Simulation summary

harmonic transition-state theory on r2SCAN+rVV10//rev-vdW-DF2 run on elementary step Ir(1,5-cyclooctadiene)(cyclopentadienyl)* → Ir(cyclo[CCHCHCHCH])(1,5-cyclooctadiene)* + H* over Ir(211), cod: 1,5-cyclooctadiene (remark: the same calculation in rev-vdW-DF2 missed its lab check on barriers; an adsorbate's ring lies on the surface, and has nearly left its metal; the barrier may be far too high, as the path may not begin at the reactant's lowest pose; DFT didn't follow the whole path) finished: log10 of the forward rate constant in s⁻¹ (200 °C) = 1.7, log10 of the forward rate constant in s⁻¹ (300 °C) = 3.5, log10 of the forward rate constant in s⁻¹ (400 °C) = 4.9, log10 of the backward rate constant in s⁻¹ (300 °C, per site at unit coverages) = -12.8